{"compound": "a free-standing (010) film of 6 cation layers cut from polar orthorhombic (Pca21) ZrO2", "system": "polar axis c, 2×1 cell, bare, doped with 2 N for O and 1 O vacancy per 54 Å² cell, dopants in the second cation layer", "method": "r2SCAN+rVV10", "remark": "this method missed its lab check; the doped film is only metastable; includes a rearrangement of a face with the dopants in the middle", "dopant E_seg vs. mid-film position (favorable if negative) [eV per N]": -0.107}